## K2Ag2PuS4 (space group C2/m)
DFT (r2SCAN) results
computed band gap: 0.49 eV